First-principles data

| Crystal | Space group | Case | Functional | Remark | Effective activation energy at 300 °C of diffusion by the Ca antisite-vacancy pair, formation plus migration (in the basal plane) [eV] | Effective activation energy at 300 °C of diffusion by the Si antisite-vacancy pair, formation plus migration (in the basal plane) [eV] |
|---|---|---|---|---|---|---|
| CaSi2 | R-3m | 0.2 at.% excess Si | r2SCAN + dilute-defect thermodynamics | this method missed its lab check on diffusion in compounds; a lower path may exist | 7.46 | 1.09 |